DFT results

Crystal; Symmetry; experiment; Method; Remark; Formation energy [eV/atom]
Cu3Sc2GaO6; C2/m; -; DFT-PBEsol; -; -2.1
AlNbCN; P3m1; -; MACE-MPA-0 (machine-learned potential); -; -0.5
ordered In0.5Ga0.5Sb; P4/mmm; -; MACE-MPA-0 (machine-learned potential); -; 0.0
HfNiGe; F-43m; -; DFT-PBE; -; -0.7
AlB2-type vanadium diboride; -; formation enthalpy -0.7044 eV/atom (hexagonal); DFT-PBE; -; -0.7
Cd2ZnSe3; I-4m2; -; DFT (LDA); -; -0.6
Pb2CdSTe2; P-3m1; -; DFT (LDA); doubtful: it includes the strain energy of another functional's geometry; -0.4
NaLi2Sb; Fm-3m; -; PET-OMAD-S (machine-learned potential); -; -0.6
Sr4SO3; Pm-3m; -; DFT-PBE; -; -2.4
NbRuGe2; I-4m2; -; r²SCAN+rVV10; doubtful: it includes the strain energy of another functional's geometry; -0.1
ordered Na0.5Li1.5O; Pn-3m; -; DFT-PBEsol; -; -1.6
TaWSi4; Cmmm; -; DFT-PBEsol; -; -0.5
Ti2ZrC3; I4/mmm; -; DFT-PBEsol; -; -0.8
NbAl2Ir; P4/mmm; -; DFT (LDA); -; -0.5
TaW2Ti; Pmmm; -; DFT-PBEsol; -; 0.0
pyrite iron disulphide; Pa-3; formation enthalpy -0.6143 eV/atom (pyrite, 298 K); DFT (LDA); -; -0.9